| Formula | Symmetry | Case | Method | Result | observed |
|---|---|---|---|---|---|
| rock salt GaAs | - | - | r2SCAN meta-GGA | crystal density 6.354 g/cm^3; average nearest-neighbor distance 2.664 Å; lattice parameter a 5.327 Å; avg. NN distance at the As site (6 neighbors) 2.664 Å | GaAs (cubic, F-43m): density = 5.3 g/cm³ (single crystal) |
| CaBiO3 | R3 | - | N12 | heat of formation -1.9 eV atom⁻¹ | - |
| MoPd4 | R-3m, #166 | biaxially strained by -1.5% in the (0001) plane | SevenNet-0 (machine-learned potential) | V/N 15 Å3/atom | - |
| AlBN2 | R3m, #160 | - | GGA-PBEsol | V/N 8 Å3/atom | - |